Calculations on an O atom (bonded to 2 In, 1 Ga and 1 Zn; 2.89 Å from the defect) at interstitial H (charge -1; as H on metal; nearest metals Zn at 1.7 Å, In at 1.9 Å, Zn at 2.6 Å, Ga at 2.8 Å and Ga at 3.0 Å) in amorphous InGaZnO4 (cooled at 270 K/ps) with r2SCAN (remark: such values missed their lab check; a learned potential made the glass; usually not the lowest form at this charge; the sign means little, as η is near 1) yield a C_Q(¹⁷O) of -2.86 MHz and a quadrupolar asymmetry of 0.96.